Calculated properties

aqueous cleavage of the Ga-N bond of [Ga(OH)3-NH2]⁻ (a cluster model of GaN in an alkali) by acid hydrolysis with H3O⁺, 3 further explicit waters, etchant at 1 mol/L, hydrolysis by PBE0-D3(BJ)/SMD//B3LYP-D4 (remark: this method missed its lab check; the metal has fewer neighbors than in many solids, so may react far more easily than its film; the metal may hold too few waters; ωB97M-V's barriers on metals are below measured ones) -> activation free energy at 25 °C (largest rise from the reactants or any earlier minimum) 41.8 kJ/mol, log10 of the per-bond transition state theory rate in s⁻¹ at 25 °C in 1 M etchant 5.5
gaseous TiF4(py), name: tetrafluoro(pyridine)titanium by ωB97M-V without VV10//ωB97X-D3(BJ) (remark: not checked against measurements) -> rotationally averaged electronic polarisability in the static limit 14.5 Å^3
gas-phase dissociative electron attachment e⁻ + Mo(CO)3(PMe3) → Mo(CO)2(PMe3)⁻ + CO by B2GP-PLYP-D3(BJ)//ωB97X-D3(BJ) (remark: not checked against measurements) -> E_th (thermochemical, 0 K) 1.05 eV
gas-phase negative ion formation via e⁻ + LaCl2Br → LaClBr + Cl⁻ by r2SCAN-D4//ωB97X-D3(BJ) (remark: not checked against measurements) -> E_th (thermochemical, 0 K) 1.71 eV
amorphous InGaZnO4 of low density (5.24 g/cm³), O atom (neighbours Zn at 1.91 Å (which has 4 O), In at 2.06 Å (5 O), In at 2.10 Å (5 O); 2.82 Å from the defect) at interstitial H (charge -1; as H on metal; nearest metals Zn at 1.6 Å, In at 2.0 Å, Ga at 2.9 Å, Ga at 3.1 Å and In at 3.3 Å) by r2SCAN (remark: such values missed their lab check; a learned potential made the glass; usually not the lowest form at this charge; the sign means little, as η is near 1) -> oxygen-17 quadrupolar coupling C_Q 2.33 MHz, EFG asymmetry parameter η 0.88
rearranged form of amorphous SiO2 with F, one impact of a neutral 35 eV Ar atom, incident along the normal, on a line that passes 0.56 Å from F 1.4 Å below the top and 0.92 Å from Si 2.3 Å below the top, slab at 0 K, depths below the host's highest atom, negative above it by r2SCAN molecular dynamics (remark: the total energy wasn't well conserved; one trajectory, not a mean; a learned potential made the glass) -> potential energy change at 495.9 fs 13.61 eV, potential energy change at 537.9 fs 13.39 eV
gas-phase reaction Al(CH3CH(CH2)CH3)F2 → Al(CH3)F2 + CH3CHCH2 by transition-state theory on r2SCAN-D4//PBE0-D3(BJ) with Lindemann falloff (remark: the same calculation in ωB97M-V missed its lab check on main-group rates) -> log10 of the first-order rate constant in s⁻¹ at 300 °C under 100 Pa of N2 1.2
gaseous SiF(NCO), name: fluoro(isocyanato)silicon by ωB97M-V//ωB97X-D3(BJ) -> energy change of the cation on relaxation from the neutral geometry -0.47 eV, anion relaxation energy (E_relaxed − E_neutral geometry) -0.22 eV
the reaction Ti(CH3)Cl* → Ti(CH3)* + Cl* on Si-terminated C54-TiSi2(111) by optB88-vdW//rev-vdW-DF2 (remark: this method puts whole depositions too far uphill) -> reaction energy with each species adsorbed separately 0.64 eV
W((CH3)3CN)2(N(CH3)2)2 adsorbed on W(110) by detailed balance with unit sticking on rev-vdW-DF2 (remark: this method missed its lab check on binding energies) -> log10 of the thermal desorption rate constant k_des in s⁻¹ at 200 °C -25.4, log10 of the thermal desorption rate constant k_des in s⁻¹ at 300 °C -16.9, log10 of the thermal desorption rate constant k_des in s⁻¹ at 400 °C -10.9
SiO2 on Si0.75Ge0.25(110) strained to Si, Si dangling bond (backed by three Si, a centre of the Pb family) near the interface, 0.9 Å into the Si0.75Ge0.25 from interface 1, total charge 0, reaction: Si• + HF → Si-F + H by LC-ωPBE (remark: one path at one site in one model; the released atom ends up bonded, not free; not checked against measurements) -> forward barrier height 1.21 eV, back-reaction barrier, E_b,rev 1.26 eV, reaction energy ΔE_r (E_FS − E_IS) -0.04 eV
the gas-phase dissociative ionization e⁻ + AlCl(AsH3) → Al(AsH3)⁺ + Cl + 2 e⁻ by PBE0-D3(BJ)//ωB97X-D3(BJ) (remark: not checked against measurements) -> E_th (thermochemical, 0 K) 10.45 eV
aqueous Y-O scission with HF2⁻ as the etching species (Y(OH)F(H2O)-OY(OH)2(H2O) cluster for Y2O3), 3 further explicit waters, etchant at 1 mol/L, a path on which the metal first binds the new group by B3LYP-D4/C-PCM (remark: this method missed its lab check; rough, as its top isn't a saddle; the metal has fewer neighbors than in many solids, so may react far more easily than its film; the metal may hold too few waters; ωB97M-V's barriers on metals are below measured ones; forms with a further bridge, which can be much lower, were left out) -> Gibbs free energy increase at 25 °C between the two points that define the ωB97M-V barrier 39.0 kJ/mol
wurtzite AlN, N_Al, charge +1, spin 1/2, about Cs symmetry, nucleus: N with 1 N at 1.45 Å and 3 Al at 1.98 to 2.09 Å, 1.45 Å from the atom with the most spin, mean of 2 alike by DD-PBE0 on HSE06 geometries -> ¹⁴N isotropic hyperfine coupling constant 1.70 MHz, ¹⁴N anisotropic hyperfine constant b (A∥ = a + 2b) 4.62 MHz, ¹⁴N nuclear quadrupole coupling constant 5.95 MHz, Voronoi atomic spin population ρ 0.071 electrons
surface reaction MoO(OH)Br2_ads → MoOBr2_ads + OH_ads on Mo3Si(110), Si termination by rev-vdW-DF2 (remark: this method missed its lab check) -> energy barrier for the surface reaction from the adsorbed initial state 0.34 eV
Si2=N• dangling bond near the Si3N4/Si(001) interface, 4.4 Å into the amorphous Si3N4 from interface 1, total charge 0, reaction: N• + H2 → N-H + H by LC-ωPBE (remark: one path at one site in one model; the products have a lower arrangement; not checked against measurements) -> back-reaction barrier, E_b,rev 0.72 eV